Ir3 Zn1 (#139), (100) surface plane, 5.7 Å film
functional: vdW-DF3-opt2
remark: doubtful: it includes the strain energy of another functional's geometry
surface energy: 2.77 J/m²

MgYGe (I4/mmm), (001) surface, 7.6 Å film
functional: WC
remark: doubtful: it includes the strain energy of another functional's geometry
surface energy: 0.99 J/m²

ScPd2Ni (P4/mmm), neutral Ni vacancy, 32-atom cell
functional: DFT (PBEsol)
density of states within about 0.4 eV of the Fermi level: 0.868 states/eV per atom
spin polarisation near the Fermi level: -16.75 %
largest spin moment on one atom: 0.272 μB

As1 Ga1 Pt5 (#123), neutral platinum antisite on the arsenic site, 28-atom cell
functional: v2-sregTM
density of states within about 0.4 eV of the Fermi level: 0.504 states/eV per atom

BaRh4Sn6 (I-42m), (001) surface, 4.8 Å film
functional: vdW-DF3-opt2
work function: 4.69 eV

FePt (C2/m), (100) surface, 17.3 Å film
functional: vdW-DF2
remark: doubtful: it includes the strain energy of another functional's geometry
surface energy: 1.30 J/m²

Al6 Nb2 Rh3 W1 (#65)
functional: DFT (r2SCAN)
volume: 14.7 Å³ per atom

Al1 C2 Si1 Ti4 (#187), (112̄0) surface plane, 6.1 Å film
functional: DFT (r2SCAN)
mean distance to the nearest neighbour: 2.161 Å
distance between the film's outermost nuclei: 4.476 Å
shortest distance between two atoms: 1.976 Å

Rh6 Ti5 V1 (#71), (001) surface plane, 18.1 Å film
functional: hybrid DFT (HSE06)
work function: 4.38 eV

ScPd14Ag (P4/mmm), neutral Pd vacancy (site 1 of 5), 32-atom cell
functional: DFT (PBEsol)
density of states within about 0.4 eV of the Fermi level: 1.150 states/eV per atom

ilmenite MgTiO₃
functional: hybrid DFT (HSE06)
calculated widest gap near the Fermi level: 5.250 eV
calculated gap between filled and empty levels: 5.250 eV
lab value: band gap 3.7 eV (geikielite)

Se2 Te3 Zn5 (#44), (100) surface plane, 4.2 Å film
functional: hybrid DFT (HSE06)
electron affinity: 2.83 eV

Pb3Sn3S4Se2 (P3m1), neutral Pb-on-Se antisite (next to 6 Sn), 36-atom cell
functional: hybrid DFT (HSE06)
remark: doubtful
net spin moment of the cell: 0.000 μB

Ga1 Ni1 O6 Si2 (#146)
functional: DFT (PBEsol)
energy of formation: -2.02 eV per atom

Ba2 La1 O6 Ta1 (#148), zirconium incorporated on the barium sublattice, 1 in 8
functional: hybrid DFT (HSE06)
calculated widest gap near the Fermi level: 3.689 eV
calculated gap between filled and empty levels: 1.487 eV

Al3 Ga1 Ge2 W3 (#5), (001) surface plane, 20.0 Å film
functional: r2SCAN+SOC
remark: doubtful: it includes the strain energy of another functional's geometry
surface energy: 2.05 J/m²

Ge2 Ir1 (#12), neutral vacancy on the germanium sublattice (site 3 of 3), 36-atom cell, Ge-rich
functional: PET-OMAD-S (machine-learned potential)
defect formation energy: 1.77 eV

Mo2AsS2 (P21/m), (010) surface, 6.3 Å film
functional: r2SCAN+rVV10
work function: 4.92 eV

Ag1 Cu1 S6 (#12), two-dimensional (2D) nanosheet, 1 layer
functional: PBEsol+D3(BJ)
density of states within about 0.2 eV of the Fermi level: 0.354 states/eV per atom

Ni2 W1, (110) thin film, about 11 Å thick ({111} on the underlying cubic axes), with Pd for the outermost Ni
functional: DFT (PBEsol)
work function: 5.32 eV

alpha-NiMoO₄ (#12), cobalt incorporated on the molybdenum sublattice (site 2 of 2), 1 in 4
functional: DFT (r2SCAN)
net spin moment of the cell: 11 μB
largest spin moment on one atom: 2.340 μB

CaIrAl3Ga3 (P4mm)
functional: SCAN+rVV10
remark: doubtful: it includes the strain energy of another functional's geometry
energy of mixing from CaIrGa6 and CaIrAl6 in the P4/mmm structure: -20.68 meV/atom

zircon-type ScVO4 (I41/amd), Y substituting for Sc, 1 in 6
functional: DFT (r2SCAN)
lattice constant a: 6.846 Å
lattice constant c: 6.138 Å
mean distance from the doped site to its 8 nearest neighbours: 2.322 Å
change in volume per atom: 2.276 %

C3 N1 (#65)
functional: HSE06+D3(BJ)
remark: doubtful: the k-mesh, or the interpolation on it, may be too coarse
calculated widest gap near the Fermi level: 0.272 eV
calculated gap between filled and empty levels: 0.272 eV